Computed values

We ran r²SCAN on La3Mg2Pd2Si4 in Immm and found that its average interband contribution to Im(ε) in the 800–2500 nm range is 25. We ran r²SCAN on Sr2AgIn3Sn4 in P-4m2 and found that its average interband contribution to Im(ε) in the 800–2500 nm range is 20. When Rh3Al5 in Cmmm is calculated with r²SCAN, the average interband contribution to Im(ε) in the 800–2500 nm range is 25. We ran r²SCAN on Rh3Bi2S2 in C2/m and found that its average interband contribution to Im(ε) in the 800–2500 nm range is 28. When Ba2CoPdN in P4/mmm is calculated with r²SCAN, the average interband contribution to Im(ε) in the 800–2500 nm range is 12. We ran r²SCAN on nickel diphosphide in Pnnm and found that its average interband contribution to Im(ε) in the 800–2500 nm range is 11. We ran r²SCAN on YNi2Te3 in P21/m and found that its average interband contribution to Im(ε) in the 800–2500 nm range is 21. We ran r²SCAN on Sr2Au6ZnAl in C2/m and found that its average interband contribution to Im(ε) in the 800–2500 nm range is 38. We ran r²SCAN on Sc2GaSi in Amm2 and found that its average interband contribution to Im(ε) in the 800–2500 nm range is 21. When WPt5Cu2 in I4/mmm is calculated with r²SCAN, the average interband contribution to Im(ε) in the 800–2500 nm range is 46. When Zr2TaZn6 in P6/mmm is calculated with r²SCAN, the average interband contribution to Im(ε) in the 800–2500 nm range is 24. When MoCrNiRh in Pmmm is calculated with r²SCAN, the average interband contribution to Im(ε) in the 800–2500 nm range is 48.